Calculated properties

ωB97M-V/SMD//B3LYP-D4 predicts that the aqueous cleavage of the Si-Si bond of Si(OH)3-Si(GeH3)3 (a cluster model of SiGe) by F⁻ (3 further explicit waters, etchant at 1 mol/L, associative path) (remark: this method missed its lab check) has a Gibbs energy of activation at 25 °C taken as the largest increase from the reactants or any preceding minimum of 40.4 kJ/mol, a log10 of the Eyring rate constant per bond (s⁻¹) at 25 °C and 1 M etchant of 5.7 and a log_10 of the second-order transition-state theory rate constant per bond in M⁻¹ s⁻¹ (25 °C, dilute limit) of 5.7.

HSE06 predicts that an N vacancy near the interface of Si3N4 on the polar faces of GaN (5.1 Å into the amorphous Si3N4 from interface 1, the Ga face, (0001), of GaN against Si3N4) (remark: one site in one model; shallow levels aren't counted; includes a wider rearrangement of the stack; its rebonding leaves an atom further out short of a bond) has an energetically favoured charge state with E_F at the top of the GaN valence band of 3 e.

r²SCAN+rVV10 predicts that the band of the Al-O stretch of OH bonded to two Al (mixed with the bend of OH bonded to two Al; one mode per cell) at the reacting site after the step O-H* + (O)2HfCl2* → (O)3HfCl* + HCl (earlier: HfCl4 binds at O-H and loses Cl as HCl, then the grafted group loses Cl as HCl to another O-H) on hydroxylated α-Al2O3(0001), with 15.3 bridging OH per nm² (1.4 nm² cell) (remark: the product may have lower forms; less sure, as it couples to atoms that were held) has a contribution of the assigned motion to the band of 52 %.

r²SCAN ΔSCF on r²SCAN+rVV10 geometries gives a surface Mg atom (bonded to 5 O; 2.2 Å below the adsorbate-free surface's top heavy atom) beside the adsorbed product of the step Si2Cl6 → SiCl3* + SiCl3* (SiCl3 = trichlorosilyl) on clean MgO(100) slab (coverage 0.71 per nm²) (remark: its lab check passed, but had no case like this; its calibration, in a metal, may not carry over; the product may have lower forms) a Mg 2p3/2 core-level binding energy (CLBE, from the surface's pre-adsorption vacuum level, aligned to one measured peak) of 53.64 eV.

PBEsol gives the band of the La-O stretch of O bonded to Hf and La (mixed with the skeletal bend at Hf bonded to three N and O; 2 modes per cell) at the reacting site after the step La-O-H* + Hf(NMe2)4 → La-O-Hf(NMe2)3* + HNMe2 (earlier: LaCp3 binds at O-H and loses Cp as CpH, then H2O replaces the grafted group's Cp with OH, releasing CpH (twice)) on α-cristobalite SiO2(101) with a single-silanol density of 4.9 nm⁻² (1.6 nm² cell) (remark: such values missed their lab check in r2SCAN+rVV10; another conformer than in r2SCAN+rVV10; other bonds also changed, which the equation doesn't show; the product may have lower forms; less sure, as it couples to atoms that were held) an intensity-weighted harmonic frequency ΣI_iω_i/ΣI_i of 442 cm⁻¹.

r²SCAN+rVV10 predicts that a free-standing ZrO2 slab (parent phase: tetragonal P42/nmc, orientation: (101), cation layers: 6) (indexed on a 3.6 × 3.6 × 5.2 Å cell, bare, doped with 1 Y for Zr and 1 interstitial H per 45 Å² cell, dopants in the second cation layer) (remark: not checked against measurements; the k-mesh can miss a band edge) has an E_vac − E_VBM at the surface closest to the dopants of 7.01 eV, an IE (face away from the dopants) of 6.70 eV, an electron affinity E_ea of the film face nearer the dopant atoms of 3.20 eV, a far-side electron affinity of 2.89 eV and a computed E_g (counting any surface states) of 3.82 eV.

r²SCAN on HSE06 geometries gives Hg_Ga in monoclinic Ga2O3 (charge +1, spin 1, on the Ga site with 6 O at a mean 2.00 Å, about Cs symmetry, nucleus: Ga with 6 O at 1.92 to 2.08 Å, 3.14 Å from the atom with the most spin, mean of 2 alike) (remark: the isotropic part lacks core polarization; in a test radical the isotropic part was over 25% off the all-electron value) a gallium-69 contact hyperfine constant of -24.6 MHz and a b(⁶⁹Ga) (axial hf term, A∥ = a + 2b) of 0.26 MHz.

HSE06 on r²SCAN geometries gives an H atom (of a hydroxyl; nearest O at 1.002 and 1.64 Å; its O has In at 2.22 Å (which has 5 O), In at 2.26 Å (5 O), In at 2.27 Å (6 O)) at interstitial H (charge +1; as a hydroxyl; nearest metals In at 2.5 Å, In at 2.6 Å, In at 2.7 Å, In at 2.8 Å and Zn at 2.9 Å) in amorphous oxide of In and Zn in the atomic ratio 5:1 (remark: such values missed their lab check, which had only other elements; a learned potential made the glass) a NQCC C_Q for ²H of 0.188 MHz and an electric-field-gradient (EFG) asymmetry η of 0.06.

HISS predicts that a near-interface interstitial O atom in the Al2O3-on-GaN(0001) stack (3.2 Å into the GaN from interface 1, the Ga face, (0001), of GaN against Al2O3, bonded to 4 Ga at charge +2, bonded to 2 Ga + 1 N at charge 0, Fermi level at the VBM of GaN, against O2 molecules) (remark: one site in one model; not checked against measurements) has an E_form(q = 0) of 1.32 eV.

DD-r²SCAN gives Pd_Ti in rutile TiO2 (net spin 2 μB at charge +2 and 1 μB at charge +1) (remark: the same atoms are lower as another defect; depends on the cell's size; such values missed their lab check) a ħΩ (charge +2, +2/+1 configuration coordinate) of 25 meV, a Franck–Condon shift d_FC in charge state +1, from the geometry of charge state +2 of 1.01 eV, a Huang–Rhys factor in charge state +1, starting from the geometry of charge state +2 of 30, a ħΩ (charge +1, +2/+1 configuration coordinate) of 27 meV and an emission bandwidth at 0 K for electron capture by a center of charge +2 of 0.47 eV.

r²SCAN molecular dynamics predicts that one impact of a neutral 35 eV Ar atom on reconstructed, unterminated β-Si3N4(0001) slab (incident along the normal, on a line that passes 1.78 Å from N 0.8 Å below the top and 0.46 Å from Si 1.9 Å below the top, slab at 0 K, depths below the host's highest atom, negative above it) (remark: one trajectory, not a mean) has an increase in potential energy at t = 1 fs of -0.03 eV, an increase in potential energy at t = 6 fs of 0.11 eV, an increase in potential energy at t = 11 fs of 1.03 eV, an increase in potential energy at t = 16.2 fs of 4.35 eV, an increase in potential energy at t = 21.9 fs of 14.34 eV and an increase in potential energy at t = 24.9 fs of 19.06 eV.

binary-encounter-Bethe (BEB) theory on G0W0 levels//ωB97X-D3(BJ) gives gaseous Al(GeH3)Cl2 (name: dichloro(germyl)aluminium) (remark: not checked against measurements) a Maxwellian electron-impact ionization rate coefficient at T_e = 2 eV of 3.1e-16 m³/s, a Maxwellian electron-impact ionization rate coefficient at T_e = 3 eV of 3e-15 m³/s, a Maxwellian electron-impact ionization rate coefficient at T_e = 5 eV of 2.1e-14 m³/s and a Maxwellian electron-impact ionization rate coefficient at T_e = 10 eV of 1.1e-13 m³/s.

one-shot HSE06 on r²SCAN+rVV10 orbitals and geometries gives an unsupported 6-cation-layer Hf0.5Zr0.5O2 (010) slab cleaved from the monoclinic P21/c phase (Hf and Zr in alternate planes, at +3% biaxial strain, bare) (remark: not checked against measurements; the k-mesh can miss a band edge) a χ (bulk CBM, two-surface average) of 3.33 eV.

DD-RSH-CAM predicts that Mg_i in luzonite Ga0.75Al0.25As (an ordered alloy) has a d_min(Mg–As), q = +2 of 2.53 Å.

r²SCAN+rVV10//rev-vdW-DF2 gives SiCl4* on Si-terminated NiSi2(111) precovered by PF3* at 1.7 nm⁻² (1.15 nm² cell) (remark: the same calculation in rev-vdW-DF2 missed its lab check on clean surfaces) an adsorption energy (negative values indicate binding) of -0.46 eV and a weakening of adsorption relative to the clean surface (positive if weaker) of -0.04 eV.

optB86b-vdW on r²SCAN geometries gives Co diffusing by the vacancy mechanism in HfC in Fm-3m, #225 (on Hf's site, paired with a vacancy of Hf) (remark: not checked against measurements) a solute–vacancy binding enthalpy at 0 K (positive when the pair is bound) of 1.58 eV.

RPBE on r²SCAN geometries predicts that a recoiling F atom in AlF3 (α-AlF3 structure, bonded to 2 Al, 176-atom cell at 0 K, kicked along [-0.74 -0.26 1 0.58], 97° from pointing at a bonded neighbour, on a line that passes 0.1 Å from the F atom 2.9 Å ahead, one trajectory after a recoil of 24.8 eV) (remark: not checked against measurements) has an E_stored (relaxed defect configuration) of 5.60 eV.

PBEsol gives the rearranged defect that replaces one Cu with Cl in Cu2Al3 in P-3m1 (remark: not checked against measurements) a formation energy relative to that of off-center Cl on Cu's site of -0.09 eV.

LDA + Kubo-Greenwood on PBEsol geometries predicts that amorphous Ru35Mo65 (a-Ru35Mo65) (melt-quenched, atoms at rest) (remark: the same calculation in r2SCAN missed its lab check on glasses; not fully relaxed; a learned potential made the glass) has a residual dc resistivity of 98.8 μΩ-cm.

DD-r²SCAN gives the Li_Zn-F_i complex in InGaZnO4 in P2/m, #10 (with its cations ordered, net spin 1 μB at charge -1 and 0 μB at charge -2) (remark: the pair isn't bound at some charges) a (−1/−2) defect level above the top of the valence band of 2.15 eV and a (−1/−2) defect level below the bottom of the conduction band of 1.93 eV.

r²SCAN ΔSCF on r²SCAN+rVV10 geometries gives a C atom (bonded to H and 2 C, and to Ir of the surface; one of 4 alike) of intact adsorbed CoCp2 on clean Ir(111) (coverage 0.98 per nm²) (remark: its lab check passed, but had no case like this; partly dissociated, with a bond stretched by over 18%; may be in another magnetic state) a C 1s binding energy (referenced to the Fermi level, calibrated to one measured line) of 283.62 eV.

r²SCAN ΔSCF on r²SCAN+rVV10 geometries gives a C atom (in C5H7O2; bonded to 3 H and C; one of 2 alike) of reacted acetylacetone (enol) (split into C5H7O2 (on C and Si) and H (on C)) on unterminated 4H-SiC(11-20) surface (coverage 0.93 per nm²) (remark: not checked against measurements; other products may be lower) a C 1s binding energy shift referenced to gas-phase 2,4-pentanedione (C bonded to 3 H and C), mean over 2 such atoms of -1.11 eV, an initial-state part of the C 1s shift (relative to C bonded to 3 H and C in gaseous Hacac, a mean over 2 such atoms) of 0.25 eV and a final-state (screening) part of the C 1s shift (relative to C bonded to 3 H and C in gaseous Hacac, a mean over 2 such atoms) of -1.36 eV.

PBEsol + harmonic transition-state theory on rescaled r²SCAN geometries and vibrations gives O migration by the interstitial mechanism in NbSi2 in P6222 (in the fastest direction, within the (001) plane, under 1 bar of O2, as if the solution stayed dilute and no compound formed) (remark: not checked against measurements; reaching this path from the most stable site may cost more; beyond the dilute limit, so only a formal value) a common logarithm of the permeability coefficient in atoms per metre per second at 100 °C of 15.6.

binary-encounter-Bethe (BEB) theory on G0W0 levels//ωB97X-D3(BJ) gives gaseous C2H5I (name: iodoethane) (remark: not checked against measurements) a total cross section for ionization by electron impact at 70 eV of 11.5 Å², a total cross section for ionization by electron impact at 100 eV of 10.8 Å², a total cross section for ionization by electron impact at 200 eV of 8.11 Å², a total cross section for ionization by electron impact at 500 eV of 4.56 Å² and a total cross section for ionization by electron impact at 1000 eV of 2.72 Å².

PBEsol on HSE06 geometries gives the S_N-V_N complex in wurtzite GaN in P6_3mc, #186 (charge +1, spin 1/2, about C1 symmetry, nucleus: S with 4 Ga at 2.26 to 2.34 Å, part of the defect, 3.61 Å from the atom with the most spin) a ³³S nuclear quadrupole coupling constant of -3.45 MHz and a Voronoi atomic spin population ρ of 0.002 electrons.

transition-state theory with Eckart tunneling on PW6B95-D3(BJ)//ωB97X-D3(BJ) predicts that the gas-phase protolysis Nb((CH3)3CN)(N(CH3)2)3 + H2O2 → Nb((CH3)3CN)(N(CH3)2)2(OOH) + HN(CH3)2 (remark: the same calculation in ωB97M-V missed its lab check on rates; part of the path wasn't followed, so the barrier may be higher; overstated, as the saddle lies below the reactants) has a log₁₀[k_∞(100 °C)/(cm³ molec⁻¹ s⁻¹)] of -11.9, a log₁₀[k_∞(200 °C)/(cm³ molec⁻¹ s⁻¹)] of -12.5, a log₁₀[k_∞(300 °C)/(cm³ molec⁻¹ s⁻¹)] of -12.9 and a log₁₀[k_∞(400 °C)/(cm³ molec⁻¹ s⁻¹)] of -13.2.

HSE06 gives an O vacancy near the interface of Hf0.5Zr0.5O2/SiO2 on Si(001) (3.6 Å into the amorphous Hf0.5Zr0.5O2 from interface 2, the first interface of SiO2 with Hf0.5Zr0.5O2, at a site bonded to 1 Hf + 3 Zr) (remark: one site in one model; one charge is only metastable; the glass itself may hold the carrier; the defect moves or rebonds away from this site; a nearby site is lower; a lower state of another sort isn't counted; not converged with the cell's size; a lower structure may be missing; this method missed its lab check; includes rebonding) an ε_vert(+2→+1) − E_V(Si) of 2.05 eV and a configuration-coordinate difference ΔQ between the +2 and +1 charge states of 13.0 amu^½ Å.

DD-RSH-CAM predicts that Nb on Ba's site in tetragonal BaTiO3 in P4mm (remark: the perfect host is probably unstable at 0 K) has a zero-phonon line for hole capture in charge state +2 of 2.85 eV, a relaxation energy E_rel (hole capture, initial charge +2) of 1.32 eV, an average vibrational quantum for hole capture by a center of charge +2 of 64 meV, a classical barrier ΔE_b for non-radiative hole capture in the +2 charge state of 0.44 eV, a vertical emission energy for radiative hole capture by the +2 state of 1.53 eV and a full width at half maximum of the emission band at 300 K for hole capture at charge +2 of 0.74 eV.

HSE06 gives a near-interface C vacancy at nitrided SiO2 on the polar faces of 4H-SiC (1.3 Å into the 4H-SiC from interface 1, the Si face, (0001), of 4H-SiC against nitrided SiO2, at a site bonded to 4 Si) (remark: one site in one model; this method missed its lab check) a U_eff (q = -1) of 0.32 eV.

binary-encounter-Bethe (BEB) theory on G0W0 levels//ωB97X-D3(BJ) gives gaseous CrF (name: chromium monofluoride) (remark: not checked against measurements) a total cross section for ionization by electron impact at 8 eV of 0.00317 Å², a total cross section for ionization by electron impact at 10 eV of 0.224 Å², a total cross section for ionization by electron impact at 12 eV of 0.591 Å², a total cross section for ionization by electron impact at 15 eV of 1.29 Å², a total cross section for ionization by electron impact at 20 eV of 2.44 Å² and a total cross section for ionization by electron impact at 30 eV of 3.91 Å².

PBE0-D3(BJ)//ωB97X-D3(BJ) gives the gas-phase silylation reaction VOCl3 + SiHCl3 → VO(SiCl3)Cl2 + HCl (remark: not checked against measurements) a H(TS) − H(separated reactants) at 298 K on the singlet (S = 0) surface of 152.6 kJ/mol.

ωB97M-V//ωB97X-D3(BJ) predicts that Ir(Me-amd)(CO)2 + NH2 → Ir(CH3NC(CH3)NCH2)(CO)2 + NH3 in the gas phase (Me-amd: N,N'-dimethylacetamidinate) (remark: this method missed its lab check on activation energies) has a ΔH‡(298 K) relative to separated reactants on the doublet surface of -15.4 kJ/mol.